Task: estimate the DD-PBE0 on HSE06 geometries result for the Mo interstitial (Mo_{i}) in 4H-silicon carbide (P63mc) (4H polytype, charge +3, spin 3/2, about C3v symmetry, nucleus: C with 4 Si at 1.88 to 2.06 Å and 1 Mo at 2.11 Å, 2.11 Å from the atom with the most spin, mean of 3 alike) (remark: the ground state is unsure).
Answer: ¹³C isotropic hyperfine parameter a_iso 1.10 MHz, ¹³C anisotropic hyperfine parameter b (A∥ = a + 2b) -3.12 MHz and spin-up minus spin-down electron count in the atom's Voronoi cell 0.220 electrons

Q: What does PBEsol on HSE06 geometries give for the Be-O pair (Be_{C}–O_{C}) in diamond (carbon) (charge +1, spin 1/2, about Cs symmetry, nucleus: C with 4 C at 1.53 to 1.55 Å, 4.02 Å from the atom with the most spin, mean of 2 alike)?
A: The ¹³C isotropic hyperfine parameter a_iso is 5.18 MHz, the ¹³C anisotropic hyperfine parameter b (A∥ = a + 2b) is 3.38 MHz and the spin-up minus spin-down electron count in the atom's Voronoi cell is 0.023 electrons.